Within DFT-r2SCAN, Ga$_{5}$Bi$_{3}$O$_{12}$ (space group No. 230) is found to have a vibrational Helmholtz free energy at 50 K of 60 meV atom⁻¹, a vibrational Helmholtz free energy at 100 K of 58 meV atom⁻¹, a vibrational Helmholtz free energy at 200 K of 46 meV atom⁻¹, a vibrational Helmholtz free energy at 298 K of 27 meV atom⁻¹, a vibrational Helmholtz free energy at 600 K of -69 meV atom⁻¹ and a vibrational Helmholtz free energy at 1000 K of -252 meV atom⁻¹. Within HSE06 + SOC, mobile electrons in double perovskite TaScBa$_{2}$O$_{6}$ is found to have a S at carrier concentration 1e+18 cm⁻³ and T = 600 K of -646 μV/K, a S at carrier concentration 1e+19 cm⁻³ and T = 600 K of -449 μV/K, a S at carrier concentration 1e+20 cm⁻³ and T = 600 K of -260 μV/K and a S at carrier concentration 1e+21 cm⁻³ and T = 600 K of -114 μV/K. CoNiP$_{2}$O$_{7}$ (space group No. 5) was studied in r2SCAN+U, where its √⟨u_a²⟩ of P at 298 K equals 0.069 angstrom, its u$_{rms}$(P) along b at 298 K equals 0.076 angstrom, its rms thermal displacement of P atoms parallel to c at 298 K equals 0.063 angstrom, its √⟨u_a²⟩ of O at 298 K equals 0.106 angstrom, its u$_{rms}$(O) along b at 298 K equals 0.115 angstrom and its rms thermal displacement of O atoms parallel to c at 298 K equals 0.097 angstrom. P-type transport in YBa$_{2}$GeS$_{5}$ (space group No. 36) was studied in HSE06 + SOC, where its S at carrier concentration 1e+18 cm⁻³ and T = 300 K equals -7 μV/K, its S at carrier concentration 1e+19 cm⁻³ and T = 300 K equals -5 μV/K, its S at carrier concentration 1e+20 cm⁻³ and T = 300 K equals -3 μV/K and its S at carrier concentration 1e+21 cm⁻³ and T = 300 K equals -1 μV/K. Within r2SCAN + SOC, holes in CaZn2P2 (space group P-3m1) (remark: The undoped crystal's own electrons and holes change the coefficient by 10 μV/K or more up to 10¹⁸ per cm³ at 900 K, and the second set's often at heavier doping and lower temperature too. Those values hang on the gap, and on giving electrons and holes the same relaxation time. r2SCAN usually makes a gap too narrow. HSE06 gives these bands a gap of 1.51 eV) is found to have a S at carrier concentration 1e+18 cm⁻³ and T = 900 K of 602 μV/K, a S at carrier concentration 1e+19 cm⁻³ and T = 900 K of 428 μV/K, a S at carrier concentration 1e+20 cm⁻³ and T = 900 K of 240 μV/K and a S at carrier concentration 1e+21 cm⁻³ and T = 900 K of 90 μV/K. Mobile electrons in KBPO$_{4}$F (space group No. 9) was studied in r2SCAN + SOC, where its S at carrier concentration 1e+18 cm⁻³ and T = 900 K equals -562 μV/K, its S at carrier concentration 1e+19 cm⁻³ and T = 900 K equals -365 μV/K and its S at carrier concentration 1e+20 cm⁻³ and T = 900 K equals -180 μV/K. AlScBa$_{2}$S$_{5}$ (space group No. 36) was studied in r2SCAN and r2SCAN+rVV10, where its max. polar LO freq. equals 509 cm^-1. Within DFT-r2SCAN, EuOHI (space group No. 12) is found to have a single-axis rms displacement u$_{rms}$ (Eu, 0 K) of 0.042 angstrom, a single-axis rms displacement u$_{rms}$ (O, 0 K) of 0.067 angstrom, a single-axis rms displacement u$_{rms}$ (H, 0 K) of 0.155 angstrom and a single-axis rms displacement u$_{rms}$ (I, 0 K) of 0.047 angstrom. V$_{2}$HfBaO$_{8}$ (space group No. 164) was studied in DFT-r2SCAN, where its shortest V–O bond length equals 1.64 angstrom, its shortest Hf–O bond length equals 2.06 angstrom and its shortest Ba–O bond length equals 2.84 angstrom. Within DFT-r2SCAN, Mg$_{5}$CaAs$_{4}$ (space group No. 164) (T/K = 300) is found to have a lattice thermal conductivity κ$_{L}$ of 2.3 W/m-K, a κ$_{lat}$ without phonon-isotope scattering of 2.3 W/m-K, a lattice thermal conductivity κ$_{L}$ for 100 nm grains of 1.7 W/m-K, a thermal diffusivity α (lattice only) of 1.3 mm²/s, an isochoric volumetric heat capacity of 1.73 MJ/(m³ K) and an anharmonic linewidth/frequency (heat-capacity-weighted, %) of 3.0. Within DFT-r2SCAN, wurtzite-stannite Cu2HgGeS4 (space group Pmn21) is found to have a frequency of the most intense IR-active phonon of 359 cm^-1, an IR intensity of the most intense mode of 324 km/mol, a sum of infrared (IR) band intensities of 1866 km/mol and a max. polar LO freq. of 392 cm^-1. Sn$_{2}$PdFeTa$_{2}$ (space group No. 122) was studied in DFT-r2SCAN (remark: without LO-TO splitting), where its maximum zone-center phonon frequency (no LO-TO splitting) equals 283 cm^-1. Within r2SCAN+rVV10, Sr$_{2}$BaAs$_{2}$ (space group No. 164) (T/K = 300) is found to have a lattice thermal conductivity κ$_{L}$ of 2.2 W/m-K, a κ$_{lat}$ without phonon-isotope scattering of 2.2 W/m-K, a lattice thermal conductivity κ$_{L}$ for 100 nm grains of 1.6 W/m-K, a thermal diffusivity α (lattice only) of 1.9 mm²/s, an isochoric volumetric heat capacity of 1.13 MJ/(m³ K) and an anharmonic linewidth/frequency (heat-capacity-weighted, %) of 2.5. Within DFT-HSE06, Al$_{4}$SiO$_{8}$ (space group No. 12) is found to have an electronic dielectric constant of 2.87, a refractive index n of 1.70, a birefringence of 0.048, a sub-bandgap reflectance of 0.067 and an α$_{e}$ of 11.3 Å³ per formula unit. Experiment gives Al4SiO8 (2:1 mullite, Pbam) a refractive index of 1.66 (approximate average index). Within DFT-r2SCAN, Ba2SrHf2O7 (space group I4/mmm) is found to have an electronic dielectric constant of 4.07, an ionic dielectric constant of 72.4, a refractive index n of 2.02, a birefringence of 0.013, a sub-bandgap reflectance of 0.114 and an α$_{e}$ of 22.5 Å³ per formula unit. CuMgGeO4 (space group Imma) was studied in DFT-r2SCAN, where its calculated band gap equals 1.12 eV.